Simulation summary

## wurtzite GaN (P6_3mc, no. 186), Os atom occupying a Ga lattice site (OsGa), charge 0, spin 1/2, about Cs symmetry, nucleus: Ga with 4 N at 1.93 to 1.95 Å, 3.13 Å from the atom with the most spin, mean of 2 alike
r2SCAN on HSE06 geometries results
remark: the isotropic part lacks core polarization; in a test radical the isotropic part was over 25% off the all-electron value
isotropic ⁶⁹Ga hyperfine coupling a: -54.3 MHz
axial ⁶⁹Ga hyperfine coupling b (A∥ = a + 2b): 3.67 MHz